Relaxed structures from a DFT study of these cases:
- a Ga vacancy with added H near the interface of Si3N4 on the polar faces of Al0.25Ga0.75N
- a Ga vacancy near the interface of Si3N4 on the polar faces of Al0.25Ga0.75N

They can include metastable forms and reference structures, such as a clean host or a free molecule. Learned potentials proposed many of the starting structures, and made any amorphous part.

A periodic cell (Al20Ga54H22N146Si50, charge +4, net moment 2 μB), relaxed in r2SCAN:
292
Lattice="11.4786 0 0 -0.4415 11.4701 0 -0.3003 -0.2072 23.7841" pbc="T T T"
H 7.312 10.285 0.038
N 10.197 1.186 0.486
N 0.034 6.622 0.548
N 9.171 4.389 0.694
N 6.994 1.961 0.798
N 3.836 2.702 0.836
N 0.75 3.508 0.848
N 6.09 5.011 0.774
N 2.124 8.885 0.849
N 10.561 9.664 0.845
N 4.306 11.069 0.778
N 8.302 7.352 0.95
N 5.249 8.029 0.918
N 1.634 0.401 0.971
N 3.1 5.787 0.954
N 7.476 10.404 1.028
Ga 8.745 2.47 1.249
Ga 10.136 7.844 1.343
Al 9.254 10.954 1.332
Ga 6.539 0.257 1.425
Ga 3.364 0.881 1.432
Al 0.4 1.664 1.361
Ga 5.689 3.17 1.394
Ga 10.948 4.847 1.405
Al 4.764 6.254 1.446
Ga 1.794 7.032 1.363
Al 0.838 10.171 1.424
Ga 2.58 4.077 1.456
Ga 7.829 5.547 1.453
Ga 3.906 9.318 1.487
Ga 6.984 8.619 1.559
N 0.343 1.726 3.287
N 8.795 2.474 3.273
N 10.961 4.814 3.322
N 10.101 7.814 3.321
N 0.852 10.049 3.349
N 9.233 10.902 3.269
N 6.533 0.176 3.386
N 3.493 0.931 3.384
N 5.66 3.293 3.358
N 2.572 4.027 3.407
N 7.824 5.514 3.383
N 4.824 6.305 3.372
N 1.734 7.085 3.372
N 3.9 9.299 3.417
N 6.951 8.592 3.478
Ga 1.686 0.429 3.898
Ga 6.993 1.988 3.922
Ga 9.199 4.246 3.945
Al 3.043 5.798 3.904
Ga 10.546 9.617 3.938
Ga 10.096 1.204 3.968
Ga 3.902 2.728 3.977
Ga 0.806 3.484 3.958
Al 6.078 5.025 3.962
Ga -0.024 6.571 3.962
Ga 8.323 7.307 3.957
Al 5.21 8.052 4.003
Al 2.146 8.828 3.977
Ga 7.46 10.415 3.981
Ga 4.342 11.12 4.022
N 2.994 5.809 5.843
N 1.691 0.433 5.884
N 6.984 1.932 5.906
N 3.888 2.723 5.93
N 0.77 3.496 5.925
N 9.247 4.25 5.907
N 6.093 5.009 5.853
N 8.321 7.314 5.933
N 5.189 8.098 5.891
N 2.181 8.815 5.881
N 10.092 1.149 5.961
N -0.021 6.503 5.951
N 10.545 9.574 5.968
N 7.44 10.43 5.969
N 4.367 11.105 5.986
Ga 10.107 7.773 6.439
Al 6.537 0.197 6.517
Ga 3.45 0.942 6.546
Ga 8.751 2.45 6.513
Ga 5.659 3.227 6.519
Ga 2.563 4.019 6.504
Al 10.976 4.738 6.501
Ga 7.855 5.491 6.463
Ga 4.766 6.285 6.493
Al 1.738 7.069 6.459
Ga 6.958 8.619 6.472
Al 3.901 9.344 6.503
Ga 0.876 10.114 6.494
Ga 0.385 1.696 6.557
Ga 9.227 10.835 6.589
N 6.503 0.22 8.431
N 10.979 4.738 8.408
N 7.8 5.498 8.408
N 1.722 7.093 8.364
N 6.933 8.612 8.43
N 3.938 9.316 8.406
N 3.4 0.994 8.529
N 8.745 2.46 8.467
N 5.615 3.262 8.487
N 2.592 3.989 8.48
N 4.813 6.29 8.464
N 0.981 10.188 8.46
N 0.395 1.661 8.551
N 9.209 10.829 8.718
H 0.066 9.836 8.751
Ga 9.182 4.281 9.022
Al 6.071 4.997 9.046
Ga 0.031 6.486 8.982
Ga 8.179 7.279 8.979
Al 5.198 8.055 9.008
Ga 6.956 1.996 9.102
Al 3.886 2.746 9.09
Ga 0.85 3.476 9.145
Ga 3.026 5.78 9.084
Ga 2.2 8.833 9.104
Ga 7.266 10.39 9.125
Ga 4.271 11.131 9.06
Al 1.712 0.446 9.168
Ga 10.087 1.274 9.179
N 9.845 9.791 9.422
N 9.951 9.795 10.684
N 9.177 4.346 10.938
N 6.111 5.003 10.941
N -0.032 6.683 10.876
N 8.316 7.379 10.856
N 5.212 8.065 10.89
N 3.88 2.786 10.995
N 2.942 5.854 11.027
N 4.192 11.057 11.013
N 1.621 0.434 11.102
N 10.027 1.358 11.098
N 7.011 1.998 11.074
N 0.798 3.499 11.144
N 2.203 8.819 11.083
N 7.276 10.438 11.056
Ga 10.947 4.875 11.523
Ga 10.06 7.877 11.487
Ga 6.357 0.223 11.622
Al 8.738 2.644 11.598
Ga 7.833 5.624 11.584
Ga 4.766 6.266 11.565
Ga 6.953 8.597 11.555
Al 3.985 9.251 11.607
Ga 3.461 1.038 11.719
Al 0.313 1.723 11.708
Ga 5.644 3.247 11.651
Al 1.669 7.091 11.67
Ga 2.586 4.077 11.8
Ga 8.886 11.192 11.775
Ga 1.376 10.254 12.029
H 3.529 1.106 13.286
H 0.223 1.49 13.272
N 8.923 3.003 13.392
N 10.797 5.267 13.429
N 10.013 7.925 13.383
N 6.984 8.32 13.427
N 6.052 0.079 13.451
N 8.105 5.844 13.475
N 5.021 6.127 13.451
N 1.399 7.205 13.525
N 4.085 8.706 13.549
N 5.567 3.167 13.738
N 2.955 4.31 13.654
N 8.995 0.034 13.78
H 6.544 3.421 13.937
H -0.007 4.61 13.868
Si 9.152 4.625 13.938
N 1.658 9.872 13.867
Si 8.417 7.493 13.973
Si 5.511 7.629 14.049
H 4.287 9.639 13.951
Si -0.213 6.913 14.08
Si 4.554 4.684 14.226
H 0.438 2.687 14.283
Si 2.431 8.336 14.335
H 9.308 11.005 14.312
Si 5.618 1.405 14.514
Si 6.933 11.228 14.493
Si 8.832 1.783 14.58
N 0.543 3.438 14.975
Si 2.171 3.927 15.116
Si 0.911 10.646 15.138
N 7.271 1.425 15.167
N 1.527 0.843 15.38
N 10.679 10.671 15.521
N 9.207 4.366 15.597
N 3.374 2.774 15.707
N 8.493 7.923 15.679
N 4.658 0.505 15.791
N 10.1 1.87 15.758
N -0.39 6.844 15.83
N 5.715 7.677 15.755
N 6.582 10.21 15.781
Si 10.62 3.493 16.018
N 4.708 4.873 15.951
N 2.829 8.057 16.006
Si -0.104 0.836 16.139
Si 3.023 1.217 16.156
H 9.043 5.147 16.218
N 1.95 5.29 16.225
Si 7.052 8.63 16.286
Si 9.811 7.623 16.738
N 1.287 10.031 16.748
Si 4.395 7.945 16.757
Si 5.266 10.894 16.791
Si 4.539 3.384 16.853
H 6.448 2.132 16.961
Si 0.497 5.781 16.969
Si 3.433 5.426 17.054
Si -0.366 10.224 17.149
N 4.253 9.593 17.382
N 11.076 4.244 17.457
Si 2.524 9.187 17.452
N 5.696 2.409 17.596
H 6.811 6.076 17.705
N 2.579 1.383 17.793
N 10.3 8.941 17.798
N -0.148 0.335 17.858
N 9.41 6.476 17.943
N 6.845 0.152 18.031
N 4.051 6.727 17.958
N 7.107 8.803 17.997
N 3.478 4.039 18.059
H 2.027 0.644 18.201
N 0.61 6.77 18.407
H 8.742 2.158 18.528
Si 7.944 5.997 18.638
Si 7.371 10.402 18.735
Si 2.672 2.756 18.8
Si 10.077 3.896 18.906
Si 5.897 1.301 19.019
N 9.653 2.226 18.975
N 8.37 4.448 19.201
Si 10.6 6.497 19.21
N 2.109 8.867 19.18
Si 10.37 0.711 19.286
N 8.98 10.699 19.36
Si 10.105 9.348 19.479
Si 6.52 8.171 19.555
Si 4.293 6.29 19.678
Si 1.617 7.279 19.74
N 4.975 -0.065 19.811
N 1.309 3.039 19.84
N 10.947 4.987 19.933
N 3.841 2.308 19.956
N 5.447 4.925 20.02
N 2.567 5.892 20.143
N 7.574 6.934 20.084
N 4.927 7.929 20.122
N 6.413 2.483 20.24
N 9.893 7.775 20.179
N 6.654 9.782 20.175
Si 7.128 4.039 20.3
N 2.14 0.324 20.361
Si 1.729 10.074 20.437
Si 1.141 4.661 20.489
N -0.036 9.879 20.464
Si 3.776 0.753 20.647
Si 4.906 3.385 20.614
Si 4.787 9.748 20.661
Si 1.129 1.6 20.919
N 10.991 0.934 21.002
H -0.402 10.685 20.998
N 0.58 7.353 21.331
Si 8.686 7.376 21.396
H 0.168 8.286 21.385
N 3.133 9.863 21.534
Si 7.257 10.117 21.784
N 8.365 0.294 22.019
N 7.348 4.33 22.037
N 0.769 4.838 22.197
N 9.529 6.026 22.234
N 8.215 8.768 22.2
H 7.56 0.847 22.341
N 4.07 0.94 22.326
N 4.503 3.654 22.266
N 5.53 10.149 22.263
Si 9.806 1.253 22.385
N 1.669 2.297 22.404
N 10.109 3.034 22.385
H 5.474 6.146 22.409
Si -0.197 6.223 22.521
Si 8.947 4.384 22.706
Si 5.76 4.752 22.804
Si 4.049 10.827 22.814
Si 3.426 2.412 22.901
Si 0.372 3.347 22.908
H 1.904 8.681 23.612
H 10.204 9.44 23.604
H 7.934 7.296 23.724
H 4.989 7.882 23.681

A periodic cell (Al20Ga54H22N146Si50, charge +2), relaxed in r2SCAN:
292
Lattice="11.4786 0 0 -0.4415 11.4701 0 -0.3003 -0.2072 23.7841" pbc="T T T"
H 7.336 10.286 0.039
N 10.197 1.183 0.492
N 0.039 6.616 0.548
N 9.174 4.39 0.69
N 6.996 1.959 0.807
N 3.834 2.699 0.841
N 0.75 3.506 0.847
N 6.091 5.01 0.777
N 10.563 9.662 0.843
N 4.307 11.067 0.78
N 8.306 7.352 0.935
N 5.251 8.027 0.92
N 2.123 8.882 0.856
N 1.634 0.395 0.985
N 3.101 5.786 0.964
N 7.483 10.403 1.032
Ga 8.75 2.473 1.245
Ga 10.141 7.838 1.338
Al 9.261 10.949 1.343
Ga 6.543 0.251 1.425
Ga 3.365 0.878 1.435
Al 0.399 1.663 1.363
Ga 5.689 3.17 1.394
Ga 10.95 4.855 1.401
Al 4.766 6.252 1.449
Ga 1.788 7.029 1.371
Al 0.834 10.164 1.436
Ga 2.577 4.075 1.457
Ga 7.836 5.551 1.45
Ga 3.906 9.314 1.487
Ga 6.993 8.614 1.558
N 0.344 1.724 3.29
N 8.797 2.469 3.274
N 10.962 4.813 3.32
N 10.103 7.808 3.309
N 9.242 10.891 3.281
N 6.537 0.169 3.388
N 3.494 0.926 3.389
N 5.661 3.29 3.36
N 2.572 4.024 3.41
N 7.827 5.513 3.379
N 4.825 6.303 3.376
N 1.73 7.082 3.378
N 3.902 9.294 3.419
N 0.847 10.041 3.361
N 6.957 8.587 3.476
Ga 1.684 0.422 3.902
Ga 6.996 1.984 3.922
Ga 9.202 4.246 3.945
Al 3.04 5.798 3.907
Ga 10.098 1.196 3.973
Ga 3.902 2.726 3.981
Ga 0.802 3.486 3.96
Al 6.083 5.025 3.963
Ga -0.037 6.575 3.99
Ga 8.34 7.305 3.978
Al 5.218 8.049 4.006
Al 2.146 8.821 3.983
Ga 10.544 9.587 3.979
Ga 7.466 10.406 3.989
Ga 4.345 11.115 4.026
N 2.993 5.808 5.845
N 1.691 0.426 5.889
N 6.984 1.926 5.907
N 3.889 2.719 5.932
N 0.772 3.49 5.925
N 9.248 4.243 5.904
N 6.092 5.004 5.852
N 8.332 7.307 5.925
N 5.196 8.096 5.894
N 2.185 8.81 5.886
N 10.095 1.142 5.965
N -0.03 6.498 5.95
N 10.541 9.537 6
N 7.446 10.425 5.975
N 4.37 11.101 5.99
Al 6.543 0.19 6.522
Ga 3.45 0.937 6.548
Ga 8.754 2.447 6.511
Ga 5.661 3.226 6.522
Ga 2.562 4.019 6.507
Al 10.979 4.739 6.506
Ga 7.857 5.496 6.469
Ga 4.766 6.283 6.496
Al 1.721 7.062 6.465
Ga 6.977 8.603 6.482
Al 3.906 9.336 6.508
Ga 0.867 10.101 6.5
Ga 0.387 1.694 6.562
Ga 9.241 10.822 6.602
Ga 10.095 7.735 6.659
N 6.508 0.214 8.434
N 10.978 4.74 8.409
N 7.801 5.506 8.41
N 1.687 7.093 8.367
N 6.977 8.595 8.437
N 3.955 9.307 8.41
N 3.408 0.997 8.532
N 8.741 2.459 8.465
N 5.617 3.267 8.489
N 2.593 3.991 8.479
N 4.804 6.29 8.464
N 0.995 10.192 8.464
N 0.4 1.667 8.555
N 9.215 10.847 8.738
H 0.076 9.844 8.762
Ga -0.124 6.598 8.91
Ga 8.372 7.303 8.911
Ga 9.181 4.287 9.007
Al 6.084 5.013 9.041
Al 5.236 8.045 9.002
Ga 6.956 1.995 9.1
Al 3.888 2.755 9.09
Ga 0.839 3.503 9.137
Ga 2.994 5.796 9.076
Ga 2.204 8.82 9.093
Ga 7.282 10.379 9.123
Ga 4.276 11.126 9.059
Al 1.717 0.451 9.167
Ga 10.089 1.287 9.178
N 9.915 9.849 9.451
N 9.971 9.834 10.719
N 8.339 7.394 10.832
N 9.179 4.35 10.93
N 6.115 5.01 10.938
N -0.039 6.699 10.854
N 5.217 8.064 10.886
N 3.881 2.791 10.996
N 2.94 5.859 11.024
N 4.19 11.059 11.014
N 1.623 0.441 11.103
N 10.026 1.366 11.099
N 7.01 2 11.074
N 0.798 3.507 11.142
N 2.206 8.821 11.079
N 7.269 10.441 11.057
Ga 10.95 4.899 11.496
Ga 10.07 7.885 11.498
Ga 6.969 8.586 11.533
Ga 6.356 0.222 11.622
Al 8.739 2.653 11.593
Ga 5.648 3.256 11.646
Ga 7.846 5.646 11.558
Ga 4.765 6.268 11.556
Al 1.654 7.093 11.65
Al 3.987 9.248 11.598
Ga 3.461 1.042 11.717
Al 0.312 1.733 11.703
Ga 2.583 4.085 11.797
Ga 8.878 11.196 11.775
Ga 1.373 10.252 12.023
H 3.534 1.109 13.284
H 0.228 1.495 13.267
N 8.919 3.006 13.388
N 10.797 5.271 13.417
N 5.018 6.129 13.447
N 10.014 7.93 13.394
N 6.983 8.321 13.414
N 6.052 0.084 13.453
N 8.108 5.849 13.46
N 1.395 7.207 13.516
N 4.083 8.707 13.542
N 5.566 3.17 13.737
N 2.953 4.313 13.655
N 8.991 0.039 13.783
H -0.006 4.612 13.85
H 6.543 3.425 13.936
Si 9.154 4.631 13.927
H 4.283 9.64 13.945
N 1.654 9.874 13.866
Si 8.415 7.496 13.971
Si 5.511 7.633 14.04
Si -0.213 6.913 14.084
Si 4.552 4.688 14.225
H 0.441 2.689 14.281
Si 2.427 8.334 14.331
H 9.306 11.009 14.312
Si 5.616 1.408 14.517
Si 6.93 11.23 14.498
Si 8.831 1.788 14.579
N 0.544 3.442 14.97
Si 2.169 3.933 15.12
Si 0.91 10.642 15.144
N 7.27 1.429 15.169
N 1.527 0.841 15.382
N 10.678 10.671 15.521
N 9.21 4.372 15.587
N 3.373 2.771 15.703
N 5.707 7.681 15.745
N 8.487 7.925 15.674
N 4.658 0.505 15.794
N 10.103 1.874 15.75
N -0.389 6.845 15.832
N 6.579 10.209 15.782
N 4.703 4.87 15.949
Si 10.622 3.498 16.014
N 2.825 8.054 16.001
Si -0.107 0.834 16.142
Si 3.022 1.216 16.159
H 9.048 5.148 16.218
N 1.945 5.29 16.233
Si 7.047 8.625 16.291
Si 9.803 7.622 16.741
Si 4.39 7.944 16.753
N 1.285 10.029 16.753
Si 5.265 10.89 16.799
Si 4.536 3.38 16.853
H 6.447 2.126 16.962
Si 0.493 5.789 16.991
Si 3.43 5.424 17.06
Si -0.372 10.22 17.156
N 4.244 9.591 17.38
N 11.075 4.241 17.455
Si 2.513 9.176 17.468
N 5.694 2.405 17.595
H 6.809 6.059 17.68
N 2.582 1.384 17.795
N 10.291 8.941 17.792
N -0.152 0.338 17.854
N 9.394 6.456 17.918
N 6.848 0.145 18.036
N 4.056 6.726 17.954
N 7.089 8.79 18
N 3.476 4.032 18.054
H 2.038 0.641 18.207
N 0.6 6.777 18.426
H 8.723 2.163 18.563
Si 7.926 6.006 18.638
Si 7.371 10.383 18.742
Si 2.667 2.757 18.806
Si 10.063 3.905 18.904
Si 5.906 1.299 19.024
N 9.652 2.226 18.973
N 8.356 4.445 19.19
Si 10.563 6.531 19.213
N 2.108 8.861 19.191
Si 10.359 0.703 19.283
N 8.977 10.691 19.36
Si 10.104 9.311 19.503
Si 6.503 8.139 19.571
Si 4.273 6.292 19.684
N 4.976 -0.054 19.811
N 1.295 3.04 19.834
Si 1.599 7.28 19.796
N 10.933 4.999 19.923
N 3.821 2.312 19.976
N 5.421 4.916 20.024
N 2.558 5.874 20.125
N 7.498 6.872 20.092
N 4.895 7.938 20.123
N 6.406 2.493 20.239
N 9.893 7.781 20.166
N 6.642 9.765 20.173
Si 7.112 4.065 20.296
N 2.14 0.33 20.362
Si 1.716 10.074 20.44
Si 1.122 4.666 20.476
N -0.029 9.899 20.451
Si 4.897 3.382 20.622
Si 3.773 0.75 20.654
Si 4.78 9.743 20.661
Si 1.125 1.603 20.915
N 10.986 0.941 21
H -0.389 10.711 20.969
Si 8.691 7.378 21.325
N 0.697 7.373 21.416
H 0.153 8.236 21.378
N 3.135 9.883 21.532
Si 7.256 10.097 21.778
N 8.365 0.284 22.021
N 7.347 4.331 22.039
N 0.769 4.829 22.189
N 9.543 6.03 22.221
N 8.202 8.748 22.183
H 7.559 0.834 22.343
N 4.072 0.943 22.334
N 4.505 3.65 22.278
N 5.53 10.149 22.265
Si 9.805 1.252 22.378
N 1.666 2.292 22.405
N 10.106 3.031 22.39
H 5.468 6.145 22.414
Si -0.168 6.241 22.502
Si 8.956 4.402 22.695
Si 5.764 4.752 22.805
Si 4.049 10.827 22.811
Si 3.422 2.412 22.902
Si 0.369 3.346 22.904
H 1.886 8.665 23.617
H 10.21 9.44 23.602
H 7.947 7.301 23.707
H 4.993 7.879 23.683

A periodic cell (Al20Ga54H22N146Si50, charge +1, net moment 1 μB), relaxed in r2SCAN:
292
Lattice="11.4786 0 0 -0.4415 11.4701 0 -0.3003 -0.2072 23.7841" pbc="T T T"
H 7.371 10.275 0.037
N 10.202 1.182 0.492
N 0.042 6.618 0.546
N 9.176 4.391 0.688
N 7.002 1.957 0.801
N 3.837 2.699 0.838
N 0.754 3.507 0.845
N 6.096 5.009 0.775
N 10.57 9.662 0.844
N 4.312 11.066 0.777
N 8.312 7.353 0.936
N 5.259 8.027 0.921
N 2.129 8.883 0.856
N 1.639 0.395 0.979
N 3.107 5.788 0.955
N 7.493 10.401 1.032
Ga 8.755 2.472 1.252
Ga 10.147 7.839 1.345
Ga 6.552 0.248 1.425
Ga 3.37 0.877 1.438
Al 0.406 1.663 1.365
Ga 5.696 3.167 1.397
Ga 10.953 4.855 1.402
Ga 1.794 7.029 1.373
Al 0.841 10.165 1.44
Al 9.27 10.949 1.353
Ga 2.583 4.078 1.458
Ga 7.84 5.552 1.454
Al 4.771 6.252 1.451
Ga 3.913 9.314 1.49
Ga 7 8.615 1.566
N 0.353 1.724 3.289
N 8.806 2.466 3.275
N 10.968 4.814 3.317
N 10.111 7.81 3.31
N 9.253 10.89 3.284
N 6.55 0.167 3.386
N 3.504 0.926 3.388
N 5.671 3.289 3.359
N 2.581 4.026 3.407
N 7.835 5.514 3.38
N 4.833 6.303 3.374
N 1.738 7.082 3.375
N 3.91 9.294 3.418
N 0.855 10.042 3.36
N 6.967 8.588 3.479
Ga 1.693 0.422 3.913
Ga 7.005 1.981 3.932
Al 3.048 5.8 3.915
Ga 10.108 1.192 3.986
Ga 3.911 2.727 3.984
Ga 0.81 3.486 3.964
Ga 9.209 4.245 3.952
Al 6.092 5.025 3.969
Ga -0.03 6.575 3.995
Ga 8.349 7.306 3.989
Al 5.228 8.05 4.012
Al 2.154 8.822 3.989
Ga 10.553 9.588 3.996
Ga 7.481 10.407 4.006
Ga 4.358 11.116 4.032
N 3.003 5.811 5.846
N 1.704 0.428 5.888
N 6.995 1.923 5.91
N 3.901 2.722 5.93
N 0.782 3.493 5.923
N 9.257 4.241 5.906
N 6.102 5.006 5.854
N -0.02 6.496 5.944
N 8.344 7.308 5.929
N 5.208 8.098 5.894
N 2.195 8.812 5.886
N 10.108 1.136 5.97
N 10.553 9.534 6.004
N 7.468 10.425 5.984
N 4.386 11.101 5.989
Al 6.562 0.184 6.54
Ga 8.769 2.442 6.526
Ga 5.673 3.226 6.531
Ga 2.573 4.021 6.513
Al 10.988 4.742 6.512
Ga 7.868 5.499 6.481
Ga 4.776 6.287 6.506
Al 1.727 7.063 6.469
Ga 6.989 8.604 6.498
Al 3.916 9.337 6.514
Ga 0.876 10.104 6.518
Ga 3.465 0.938 6.555
Ga 0.399 1.695 6.572
Ga 10.107 7.733 6.686
Ga 9.265 10.814 6.655
N 6.536 0.203 8.444
N 10.984 4.747 8.409
N 7.813 5.508 8.416
N 1.688 7.094 8.363
N 6.984 8.596 8.445
N 3.96 9.309 8.409
N 3.436 1.006 8.525
N 8.761 2.448 8.471
N 5.632 3.269 8.492
N 2.605 3.995 8.479
N 4.812 6.296 8.468
N 1.015 10.214 8.463
N 0.42 1.68 8.551
H 0.079 9.903 8.803
N 9.255 10.824 8.778
Ga -0.13 6.613 8.917
Ga 8.379 7.317 8.932
Ga 9.189 4.279 9.013
Al 6.093 5.018 9.046
Al 5.242 8.057 9.015
Ga 6.972 1.987 9.105
Al 3.9 2.758 9.098
Ga 0.844 3.51 9.138
Ga 2.996 5.803 9.077
Ga 2.2 8.827 9.09
Ga 7.358 10.379 9.137
Ga 4.3 11.126 9.063
Al 1.741 0.469 9.166
Ga 10.112 1.247 9.184
N 10.031 9.797 9.511
N 8.332 7.394 10.844
N 9.173 4.343 10.934
N 6.109 5.015 10.941
N -0.063 6.71 10.856
N 5.198 8.083 10.897
N 10.185 9.854 10.897
N 3.881 2.787 11
N 2.935 5.862 11.022
N 4.206 11.064 11.009
N 1.647 0.475 11.091
N 10.034 1.362 11.105
N 7.012 2 11.076
N 0.795 3.524 11.137
N 2.176 8.823 11.062
N 7.309 10.442 11.072
Ga 10.941 4.914 11.489
Ga 10.058 7.951 11.506
Ga 6.965 8.599 11.534
Ga 6.382 0.207 11.613
Al 8.746 2.636 11.592
Ga 5.647 3.253 11.639
Ga 7.845 5.648 11.554
Ga 4.759 6.279 11.551
Al 1.635 7.095 11.634
Al 3.941 9.27 11.598
Ga 3.454 1.013 11.722
Al 0.32 1.742 11.687
Ga 2.582 4.083 11.788
Ga 8.96 11.142 11.779
Ga 1.115 10.196 11.904
H 3.603 1.133 13.292
H 0.243 1.521 13.257
N 6.051 0.069 13.445
N 8.91 2.998 13.391
N 10.782 5.263 13.415
N 4.998 6.133 13.446
N 9.994 7.913 13.413
N 6.968 8.316 13.419
N 8.086 5.836 13.464
N 1.378 7.194 13.506
N 4.054 8.718 13.538
N 5.558 3.171 13.734
N 2.943 4.308 13.652
N 8.988 0.04 13.796
H -0.019 4.604 13.84
N 1.578 9.868 13.809
H 6.534 3.423 13.938
Si 9.139 4.622 13.923
H 4.257 9.651 13.938
Si 8.398 7.483 13.97
Si 5.487 7.641 14.031
Si -0.23 6.904 14.078
Si 4.542 4.687 14.216
H 0.428 2.69 14.274
Si 2.386 8.356 14.302
H 9.295 11.011 14.336
Si 5.596 1.396 14.49
Si 6.925 11.227 14.493
Si 8.818 1.776 14.575
N 0.533 3.437 14.974
Si 2.158 3.929 15.113
Si 0.881 10.639 15.109
N 7.25 1.426 15.164
N 1.511 0.837 15.377
N 10.654 10.678 15.519
N 9.199 4.373 15.587
N 3.357 2.767 15.703
N 5.686 7.682 15.74
N 8.467 7.911 15.679
N 4.643 0.499 15.784
N 10.086 1.875 15.758
N -0.399 6.838 15.833
N 6.569 10.206 15.781
N 4.694 4.864 15.945
Si 10.608 3.498 16.011
N 2.801 8.066 15.984
Si -0.118 0.837 16.136
Si 3.007 1.209 16.149
H 9.043 5.156 16.209
N 1.936 5.286 16.232
Si 7.03 8.62 16.285
Si 9.792 7.618 16.735
Si 4.364 7.948 16.738
N 1.268 10.034 16.733
Si 4.525 3.373 16.844
Si 5.252 10.887 16.786
H 6.425 2.11 16.943
Si 0.484 5.788 16.985
Si 3.423 5.419 17.053
Si -0.383 10.222 17.144
Si 2.494 9.181 17.446
N 4.228 9.593 17.375
N 11.065 4.24 17.454
N 5.684 2.397 17.588
H 6.799 6.061 17.681
N 2.575 1.378 17.792
N 10.283 8.941 17.786
N -0.16 0.337 17.853
N 9.386 6.457 17.919
N 4.039 6.727 17.944
N 6.84 0.141 18.03
N 7.077 8.787 17.997
N 3.471 4.029 18.052
H 2.021 0.639 18.2
N 0.591 6.775 18.424
H 8.729 2.16 18.532
Si 7.918 6.007 18.636
Si 7.363 10.38 18.734
Si 2.659 2.754 18.8
Si 10.056 3.905 18.899
Si 5.902 1.297 19.014
N 9.642 2.225 18.976
N 8.348 4.446 19.187
Si 10.555 6.531 19.21
N 2.095 8.864 19.18
Si 10.353 0.701 19.278
N 8.969 10.69 19.358
Si 10.099 9.311 19.495
Si 6.495 8.139 19.565
Si 4.263 6.294 19.672
N 4.97 -0.051 19.807
N 1.285 3.04 19.829
Si 1.591 7.282 19.786
N 10.923 4.999 19.922
N 3.806 2.316 19.979
N 5.413 4.918 20.019
N 2.55 5.875 20.12
N 7.491 6.873 20.092
N 4.886 7.938 20.117
N 6.396 2.494 20.231
N 9.887 7.783 20.164
N 6.635 9.766 20.169
Si 7.105 4.063 20.292
N 2.134 0.33 20.361
N -0.037 9.899 20.447
Si 1.709 10.075 20.432
Si 1.113 4.667 20.47
Si 4.888 3.385 20.615
Si 3.767 0.752 20.651
Si 4.773 9.745 20.654
Si 1.12 1.604 20.911
N 10.98 0.942 20.998
H -0.396 10.711 20.966
Si 8.686 7.379 21.322
N 0.692 7.375 21.413
H 0.148 8.237 21.375
N 3.129 9.883 21.526
Si 7.25 10.098 21.773
N 8.361 0.284 22.024
N 7.346 4.328 22.035
N 0.765 4.829 22.185
N 9.54 6.032 22.22
N 8.195 8.75 22.18
N 4.068 0.942 22.332
N 4.505 3.65 22.275
N 5.524 10.148 22.259
H 7.559 0.829 22.364
Si 9.803 1.251 22.38
N 1.665 2.294 22.401
N 10.106 3.031 22.389
H 5.468 6.141 22.412
Si -0.17 6.243 22.502
Si 8.954 4.402 22.694
Si 5.765 4.749 22.805
Si 4.046 10.826 22.809
Si 3.422 2.411 22.901
Si 0.368 3.348 22.903
H 1.891 8.667 23.617
H 10.217 9.442 23.603
H 7.953 7.302 23.709
H 5.003 7.881 23.684
